formula, symmetry, functional, Co magnetic moment [μB], Si magnetic moment [μB]
Co4Si, "I4/m, No. 87", r²SCAN, 1.68, -0.04